Simulation summary

With r²SCAN, we obtain for AuBa2 in Fm-3m a 5d-projected local density of states at the Fermi level per eV per barium atom of 1.34 and a 5d-projected local density of states at the Fermi level per eV per gold atom of 0.045. With r²SCAN+U shifted to the HSE06 gap, we obtain for W3O8 in P2/c a calculated optical absorption onset relative to Eg of 0.08 eV, a direct optical absorption onset E_onset at 10 μm⁻¹ of 1.97 eV, an α_dir(589 nm) of 12 per μm and a η_max of an ideal 0.5 μm thick solar cell (direct transitions only) of 28.5 %. Calculations on TlAuNa4 in Fmmm with r²SCAN yield a C44 of 2.5 GPa, a C55 of 2.8 GPa and a C66 of 11.2 GPa. Calculations on TiMgRbF6 in Imma with r²SCAN+U yield a magnetization M of 0.11 μB per atom. With r²SCAN, we obtain for RhSrBa3O6 in R-3c an average atomic basin volume of barium from Bader analysis of 23.5 Å³, an average atomic basin volume of strontium from Bader analysis of 16.8 Å³, an average atomic basin volume of rhodium from Bader analysis of 11.1 Å³ and an average atomic basin volume of oxygen from Bader analysis of 14.2 Å³. Calculations on IrRhSc2 in P4/mmm with r²SCAN yield an average atomic basin volume of scandium from Bader analysis of 9.7 Å³, an average atomic basin volume of rhodium from Bader analysis of 22.5 Å³ and an average atomic basin volume of iridium from Bader analysis of 24.2 Å³. Calculations on Pb2RbCs2I7 in I4/mmm with r²SCAN+rVV10 yield a mean atoms-in-molecules (AIM) charge on Cs of 0.85 e, a mean atoms-in-molecules (AIM) charge on Rb of 0.90 e, a mean atoms-in-molecules (AIM) charge on Pb of 0.98 e and a mean atoms-in-molecules (AIM) charge on I of -0.65 e. With r²SCAN, we obtain for CuCo2Y3 in P4/mmm a largest local spin moment inside an integration sphere of 1.43 μB. With r²SCAN+U, we obtain for NpNaK2Cl6 in P21/c an average atomic basin volume of potassium from Bader analysis of 22.1 Å³, an average atomic basin volume of sodium from Bader analysis of 9.3 Å³, an average atomic basin volume of neptunium from Bader analysis of 20.9 Å³ and an average atomic basin volume of chlorine from Bader analysis of 36.5 Å³. With r²SCAN, we obtain for NbHfB4 in Immm an imaginary part of the interband dielectric function at 0.5 eV of 53, an imaginary part of the interband dielectric function at 0.75 eV of 35, an imaginary part of the interband dielectric function at 1 eV of 31, an imaginary part of the interband dielectric function at 1.25 eV of 23, an imaginary part of the interband dielectric function at 1.5 eV of 20 and an imaginary part of the interband dielectric function at 2 eV of 14. With HSE06, we obtain for Ca4Mn3TiO10 in P1 a calculated band-gap energy of 0.00 eV. With r²SCAN, we obtain for Al8HfY3 in R3m an average atomic basin volume of yttrium from Bader analysis of 16.6 Å³, an average atomic basin volume of hafnium from Bader analysis of 19.8 Å³ and an average atomic basin volume of aluminum from Bader analysis of 20.3 Å³. With r²SCAN, we obtain for Ga2RhZr6 in P-62m an E_f of -0.54 eV atom⁻¹. With r²SCAN, we obtain for PdLu2O4 in Cmce a first-neighbor distance r(Pd–O) of 2.04 Å and a first-neighbor distance r(Lu–O) of 2.17 Å. Calculations on NiPt6Ge in Fmmm with r²SCAN yield a volume per atom of 14.7 A^3/atom. Calculations on RbSbSeS in P-1 with r²SCAN+rVV10 yield an average atomic basin volume of rubidium from Bader analysis of 28.9 Å³, an average atomic basin volume of antimony from Bader analysis of 30.0 Å³, an average atomic basin volume of selenium from Bader analysis of 39.3 Å³ and an average atomic basin volume of sulfur from Bader analysis of 34.7 Å³. Calculations on MnSbSe3 in Pnma with r²SCAN+rVV10 yield a first-neighbor distance r(Mn–Se) of 2.49 Å and a first-neighbor distance r(Sb–Se) of 2.66 Å. With r²SCAN, we obtain for Tl2MgSc in P4/mmm an EFG Vzz (Sc) of -0.51 ×10²¹ V/m², an asymmetry parameter of the electric field gradient at Sc of 0.00, a modulus of the scandium nuclear quadrupole coupling e²Qq/h of 2.72 MHz, a highest-frequency Sc NQR line of 0.583 MHz, an EFG Vzz (Mg) of 0.71 ×10²¹ V/m² and an asymmetry parameter of the electric field gradient at Mg of 0.00. Calculations on Bi2YTlO6 in R3 with r²SCAN shifted to the HSE06 gap yield a direct optical absorption onset E_onset at 1 μm⁻¹ of 3.81 eV, a calculated optical absorption onset relative to Eg of 0.18 eV, a direct optical absorption onset E_onset at 10 μm⁻¹ of 3.82 eV, an α_dir(589 nm) of 0.00 per μm and a η_max of an ideal 0.5 μm thick solar cell (direct transitions only) of 0.2 %. With r²SCAN, we obtain for SrGa2P4O14 in P-1 a bulk elastic modulus of 88 GPa. With r²SCAN, we obtain for Al2ScLa in P4/mmm a real part ε1 of the complex permittivity for 633 nm light of -4.7 and a dielectric loss factor ε″ at 633 nm wavelength of 27. Calculations on RhLiRb2Cl6 in P-3m1 with r²SCAN+rVV10 yield a first-neighbor distance r(Rh–Cl) of 2.36 Å, a first-neighbor distance r(Li–Cl) of 2.49 Å and a first-neighbor distance r(Rb–Cl) of 3.45 Å. With r²SCAN+rVV10 shifted to the HSE06 gap, we obtain for KTlCl4 in I41/a a direct optical absorption onset E_onset at 1 μm⁻¹ of 3.67 eV, a calculated optical absorption onset relative to Eg of 0.02 eV, a direct optical absorption onset E_onset at 10 μm⁻¹ of 4.06 eV, an α_dir(589 nm) of 0.00 per μm and a η_max of an ideal 0.5 μm thick solar cell (direct transitions only) of 0.6 %. With r²SCAN, we obtain for Nb2TaTi in P4/mmm a real part ε1 of the complex permittivity for 633 nm light of -5.2 and a dielectric loss factor ε″ at 633 nm wavelength of 10. With r²SCAN, we obtain for AuCuSe3S in P21/m a hole effective mass along [010] of 0.38 m_0, a mh* (12° from a*) of 0.41 m_0 and a hole mass 12° off the c-axis of 1.8 m_0. Calculations on Ga2InCa3 in P4/mmm with r²SCAN yield a volume per atom of 25.6 A^3/atom. Calculations on MgCoPdO4 in Imma with r²SCAN+U yield an elastic shear modulus of 53.0 GPa, a Young's modulus (Y) of 143 GPa, a transverse contraction ratio of 0.35, a density of 5.43 g/cc, a bulk modulus of elasticity of 160 GPa and a universal anisotropy factor AU of 0.75. Calculations on ZnMnIrO6 in P-31c with r²SCAN+U shifted to the HSE06 gap yield a no(589 nm) of 3.99 and a RI at 589 nm (along c) of 3.43. Calculations on ordered Zr0.5Ti0.5IrBi in Pm with r²SCAN yield a mean atoms-in-molecules (AIM) charge on Zr of 1.67 e, a mean atoms-in-molecules (AIM) charge on Ti of 1.49 e, a mean atoms-in-molecules (AIM) charge on Ir of -1.65 e and a mean atoms-in-molecules (AIM) charge on Bi of 0.07 e. With r²SCAN, we obtain for CsEuZnO3 in Cmcm a hole effective density of states (Nv) at 300 K of 2.1e+20 cm⁻³, a valence-band separation Ev1 − Ev2 within the VBM spin channel of 0.00 eV and an absolute VBM↑–VBM↓ separation of 1.02 eV. With r²SCAN, we obtain for Ga2Cu3Ca2 in C2/m a first-neighbor distance r(Cu–Ga) of 2.44 Å and a first-neighbor distance r(Ca–Ga) of 3.05 Å. With r²SCAN+rVV10, we obtain for C12H12CuN10O6 in P-1 a bulk-to-shear modulus ratio of 2.36, a speed of sound (longitudinal) of 3.71 km s⁻¹, a speed of sound (transverse waves) of 1.93 km s⁻¹, an average elastic wave velocity vm of 2.16 km s⁻¹, a θD of 301 K and a κph,min of 0.92 W/(m K).